At the DFT (PBE) level, AgCNi3 (space group Pm-3m) shows a net magnetic moment of 0.00 μB per atom. According to DFT (PBEsol), Cr3Si-type V3Co (on the lattice of V3Rh) has a net magnetic moment of 0.00 μB per atom.